Calculated properties

According to r2SCAN+rVV10, o-HfO2 (Pca2₁, polar) (epitaxial constraint: polar phase (101), biaxial strain +2%, orientation chosen by lowest energy for this phase) has an effective coordination number around Hf of 6.7, an average first-shell bond length of Hf of 2.143 Å, an effective coordination number around O of 3.4 and an average first-shell bond length of O of 2.143 Å.